First-principles data

| compound | space group | experiment | method | result |
|---|---|---|---|---|
| Ca3SiO4Br2 | P-1 | - | r2SCAN | elastic constant C$_{24}$ -0.1 GPa; elastic constant C$_{25}$ 7.3 GPa; elastic constant C$_{26}$ 4.9 GPa; elastic constant C$_{34}$ 0.0 GPa; elastic constant C$_{35}$ 3.7 GPa; elastic constant C$_{36}$ 0.4 GPa |
| K$_{3}$BS$_{3}$O$_{12}$ | Ibca, orthorhombic | - | r2SCAN | elastic constant C$_{44}$ 10.3 GPa; elastic constant C$_{55}$ 7.3 GPa; elastic constant C$_{66}$ 10.3 GPa |
| TaPt$_{6}$Ag | P4/mmm, tetragonal | - | r2SCAN | elastic constant C$_{11}$ 331 GPa; elastic constant C$_{12}$ 197 GPa; elastic constant C$_{13}$ 204 GPa; elastic constant C$_{33}$ 319 GPa; elastic constant C$_{44}$ 102 GPa; elastic constant C$_{66}$ 98.8 GPa |
| Nb2Fe3Ge | P63/mmc | - | r2SCAN | elastic constant C$_{11}$ 344 GPa; elastic constant C$_{12}$ 128 GPa; elastic constant C$_{13}$ 90.4 GPa; elastic constant C$_{33}$ 283 GPa; elastic constant C$_{44}$ 72.0 GPa |
| ZrTiRh$_{6}$ | P6$_{3}$/mmc, hexagonal | - | r2SCAN | elastic constant C$_{11}$ 406 GPa; elastic constant C$_{12}$ 161 GPa; elastic constant C$_{13}$ 143 GPa; elastic constant C$_{33}$ 437 GPa; elastic constant C$_{44}$ 86.5 GPa |
| YScC | C2/m, monoclinic | - | r²SCAN+rVV10 | elastic constant C$_{44}$ 65.7 GPa; elastic constant C$_{55}$ 29.1 GPa; elastic constant C$_{66}$ 23.6 GPa; elastic constant C$_{15}$ 13.9 GPa; elastic constant C$_{25}$ -0.2 GPa; elastic constant C$_{35}$ -30.8 GPa |
| Co$_{3}$(PO$_{4}$)$_{2}$·8H$_{2}$O | C2/m, monoclinic | - | r²SCAN+U+rVV10 | elastic constant C$_{46}$ -0.7 GPa |
| CaC2O4 | C2/m | - | r2SCAN | elastic constant C$_{11}$ 116 GPa; elastic constant C$_{12}$ 25.0 GPa; elastic constant C$_{13}$ 38.2 GPa; elastic constant C$_{22}$ 98.0 GPa; elastic constant C$_{23}$ 15.3 GPa; elastic constant C$_{33}$ 91.6 GPa |
| Ca$_{2}$RhSi | R3m, rhombohedral | - | r²SCAN+rVV10 | elastic constant C$_{11}$ 82.1 GPa; elastic constant C$_{12}$ 46.2 GPa; elastic constant C$_{13}$ 15.5 GPa; elastic constant C$_{33}$ 42.4 GPa; elastic constant C$_{44}$ 6.2 GPa; elastic constant C$_{14}$ 3.0 GPa |
| LaMg$_{3}$Ga$_{2}$ | C2/m, monoclinic | - | r2SCAN | elastic constant C$_{44}$ 42.8 GPa; elastic constant C$_{55}$ 42.9 GPa; elastic constant C$_{66}$ 50.5 GPa; elastic constant C$_{15}$ -7.8 GPa; elastic constant C$_{25}$ 5.1 GPa; elastic constant C$_{35}$ 4.8 GPa |
| La$_{2}$MgZn$_{3}$Ga$_{4}$ | P$\bar{4}$m2, tetragonal | - | r2SCAN | elastic constant C$_{11}$ 122 GPa; elastic constant C$_{12}$ 34.8 GPa; elastic constant C$_{13}$ 56.8 GPa; elastic constant C$_{33}$ 110 GPa; elastic constant C$_{44}$ 56.3 GPa; elastic constant C$_{66}$ 48.5 GPa |
| C$_{16}$H$_{16}$BLiO$_{20}$ | I$\bar{4}$, tetragonal | - | r²SCAN+rVV10 | elastic constant C$_{16}$ 0.8 GPa |
| Mg$_{14}$ZnCrO$_{16}$ | Pmmm, orthorhombic | - | r²SCAN+U | elastic constant C$_{11}$ 289 GPa; elastic constant C$_{12}$ 109 GPa; elastic constant C$_{13}$ 113 GPa; elastic constant C$_{22}$ 320 GPa; elastic constant C$_{23}$ 95.2 GPa; elastic constant C$_{33}$ 269 GPa |
| C12H10ClNO2Ru | P-1 | - | r²SCAN+rVV10 | elastic constant C$_{11}$ 22.5 GPa; elastic constant C$_{12}$ 8.8 GPa; elastic constant C$_{13}$ 10.3 GPa; elastic constant C$_{22}$ 30.7 GPa; elastic constant C$_{23}$ 14.2 GPa; elastic constant C$_{33}$ 24.1 GPa |
| ScNbCoRu | P4mm | - | r2SCAN | elastic constant C$_{11}$ 288 GPa; elastic constant C$_{12}$ 118 GPa; elastic constant C$_{13}$ 95.0 GPa; elastic constant C$_{33}$ 241 GPa; elastic constant C$_{44}$ 74.6 GPa; elastic constant C$_{66}$ 75.8 GPa |
| C$_{13}$H$_{9}$N$_{5}$O$_{5}$Zn | C2/c, monoclinic | - | r²SCAN+rVV10 | elastic constant C$_{44}$ 11.6 GPa; elastic constant C$_{55}$ 18.0 GPa; elastic constant C$_{66}$ 12.3 GPa; elastic constant C$_{15}$ -35.4 GPa; elastic constant C$_{25}$ -7.4 GPa; elastic constant C$_{35}$ -7.8 GPa |
| cubic Laves phase ZrCo$_{2}$ | - | C11 = 233 GPa | r2SCAN | elastic constant C$_{11}$ 246 GPa; elastic constant C$_{12}$ 124 GPa; elastic constant C$_{44}$ 88.2 GPa |
| BaLaCoO$_{4}$ | Cm, monoclinic | - | r²SCAN+U | elastic constant C$_{44}$ 64.0 GPa; elastic constant C$_{55}$ 64.4 GPa; elastic constant C$_{66}$ 64.2 GPa; elastic constant C$_{15}$ 0.0 GPa; elastic constant C$_{25}$ -1.4 GPa; elastic constant C$_{35}$ 0.8 GPa |
| anti-ThCr2Si2-type Er$_{2}$BiO$_{2}$ | - | - | r2SCAN | elastic constant C$_{11}$ 156 GPa; elastic constant C$_{12}$ 77.5 GPa; elastic constant C$_{13}$ 37.0 GPa; elastic constant C$_{33}$ 126 GPa; elastic constant C$_{44}$ 23.4 GPa; elastic constant C$_{66}$ 66.9 GPa |
| InAsTe3 | P21/m | - | r²SCAN+rVV10 | elastic constant C$_{11}$ 66.3 GPa; elastic constant C$_{12}$ 27.9 GPa; elastic constant C$_{13}$ 16.4 GPa; elastic constant C$_{22}$ 77.4 GPa; elastic constant C$_{23}$ 19.0 GPa; elastic constant C$_{33}$ 36.3 GPa |
| Ba$_{7}$Ag(BO$_{3}$)$_{6}$ | P$\bar{1}$, triclinic | - | r2SCAN | elastic constant C$_{45}$ -1.2 GPa; elastic constant C$_{46}$ 2.1 GPa; elastic constant C$_{56}$ 0.1 GPa |
| NaVO$_{2}$(IO$_{3}$)$_{2}$·H$_{2}$O | P2$_{1}$, monoclinic | - | r²SCAN+rVV10 | elastic constant C$_{46}$ 0.8 GPa |
| Ba$_{2}$CaCrO$_{6}$ | Fm$\bar{3}$m, cubic | - | r2SCAN | elastic constant C$_{11}$ 226 GPa; elastic constant C$_{12}$ 75.1 GPa; elastic constant C$_{44}$ 58.0 GPa |
| Zr$_{4}$SiC$_{2}$ | Cmcm, orthorhombic | - | r2SCAN | elastic constant C$_{44}$ 105 GPa; elastic constant C$_{55}$ 122 GPa; elastic constant C$_{66}$ 143 GPa |